With HSE06, we obtain for tetragonal Fe4UC4 (space group I4/m, tetragonal) a computed band gap of 0.00 eV.